PBE+D4 gives a nanosheet of InTe (indium telluride) an ionization energy of 5.37 eV.

LDA gives a nanosheet of PtSSe (remark: doubtful) an ionization energy of 6.51 eV.

r²SCAN predicts that a sheet of BiInSe3 has an ionization energy of 6.15 eV.

GGA-PBE predicts that a nanosheet of PbSe (lead selenide) (biaxial in-plane strain ε = +2.4%) has an ionization energy of 4.73 eV.

LDA predicts that a nanosheet of CaCl$_2$ (calcium chloride) has an ionization energy of 8.26 eV.

MS2 predicts that a nanosheet of Ge$_2$S$_3$Se (remark: doubtful) has an ionization energy of 5.92 eV.

SCAN gives a nanosheet of BiSbS$_3$ (remark: doubtful) an ionization energy of 6.29 eV.

r2SCAN+rVV10 predicts that a nanosheet of WCrO$_6$ (tungsten chromium oxide) (remark: doubtful) has an ionization energy of 9.34 eV.

r²SCAN predicts that a nanosheet of Hf$_2$Ti$_2$S$_4$TeSe$_3$ (uniaxially strained by +1.5% along a shortest lattice vector) (remark: doubtful) has an ionization energy of 5.71 eV.

HSE predicts that a sheet of GeSSe (remark: doubtful) has an ionization energy of 6.51 eV.

r2SCAN+SOC predicts that a nanosheet of WSSe (biaxial in-plane strain ε = -2%) (remark: doubtful) has an ionization energy of 4.98 eV.

PBE+U predicts that a nanosheet of NiPS$_3$ (remark: not the ground state) has an ionization energy of 5.43 eV.

optB88-vdW gives a nanosheet of Sn$_3$Ge$_5$S$_3$Se$_5$ (remark: doubtful) an ionization energy of 5.14 eV.

GGA-PBEsol predicts that a nanosheet of RuNiCl$_6$ (ruthenium nickel chloride) has an ionization energy of 6.28 eV.

HSE gives a sheet of ZrSe2 (on the lattice of PtSe2) an ionization energy of 5.89 eV.

HSE03 predicts that a nanosheet of In$_2$SeS (biaxial in-plane strain ε = -2%) (remark: doubtful) has an ionization energy of 6.77 eV.